First-principles data

DFT-r2SCAN predicts that Ni2RhAl3 in P-3m1 has a magnetic moment of 0.00 μB/atom.

r²SCAN+U gives BaCrSi2O6 in I4/mmm a magnetic moment of 0.00 μB/atom.

r²SCAN+rVV10 predicts that NaAuTe in R-3c has a magnetic moment of 0.00 μB/atom.

DFT-r2SCAN predicts that NbSBr in R3m has a magnetic moment of 0.00 μB/atom.

DFT-r2SCAN predicts that ordered W0.75Mo0.25O2 in P1 has a magnetic moment of 0.00 μB/atom.

DFT-r2SCAN predicts that LuMnGa in P-62m has a magnetic moment of 0.00 μB/atom.

r²SCAN+U gives KCoO2 in Ima2 a magnetic moment of 0.00 μB/atom.

DFT-r2SCAN gives ordered CuGa0.5Al0.5S2 in P-4m2 a magnetic moment of 0.00 μB/atom.

DFT-r2SCAN predicts that Cs2PtH4 in P42/mnm has a magnetic moment of 0.00 μB/atom.

DFT-HSE06 predicts that Li5Si in P6/mmm has a magnetic moment of 0.00 μB/atom.

DFT-PBE predicts that Co2BeAl2 in I4/mmm has a magnetic moment of 0.02 μB/atom.

r²SCAN+U predicts that Ca2Ni3F15 in P1 has a magnetic moment of 0.05 μB/atom.

r²SCAN+rVV10 gives KHgBi in P4/nmm a magnetic moment of 0.00 μB/atom.

DFT-r2SCAN gives PrTi3Bi4 in Fmmm (remark: 4f moments left out) a magnetic moment of 0.00 μB/atom.

DFT-PBE gives LiInS2 in Pna21 a magnetic moment of 0.00 μB/atom.

DFT-r2SCAN predicts that Rb3InH6 in P21/c has a magnetic moment of 0.00 μB/atom.